r2SCAN meta-GGA gives monoclinic Bi₅Nb₂O₁₂ (#12) a density of 8.32 g/cm³.

r2SCAN meta-GGA gives LaPdPtSb2 (P4/nmm) a density of 9.87 g/cm³.

r²SCAN+rVV10 predicts that trigonal Bi₂Sn₅S₈ (#164) has a density of 5.65 g/cm³.

r²SCAN+rVV10 gives orthorhombic (O₂)ZrF₅ (#65) a density of 3.26 g/cm³.